DFT results

DFT (r2SCAN) gives H_i in an m-HfO2(001) stack with TiN(111) electrodes on both sides (2.8 Å inside the electrode from interface 1, 6.3×10¹³ per cm²) (remark: one site in one model; not checked against measurements) an E^f at EF of the metal electrode, vs. H2 molecules of 2.28 eV.
DFT (r2SCAN) predicts that F on O's site in a stack of amorphous HfO2 and amorphous SiO2 between TiN(001) electrodes with 1.7 more O per nm² (7.5 Å from the electrode's outer plane at interface 1 (with the amorphous HfO2), in the amorphous HfO2, at a site bonded to 3 Hf, 8.6×10¹³ per cm²) (remark: one site in one model; includes a wider rearrangement of the stack; not checked against measurements) has an E_f at the electrode's EF (F2 and O2 molecule references) of 1.30 eV.